Computed values

| formula | symmetry | functional | Cd3MgSSe3–Hg3MgSSe3 mixing energy (Pm endmembers as reference) [meV/atom] |
|---|---|---|---|
| monoclinic CdHg2MgSSe3 | Pm | HSE06 | 4.513 |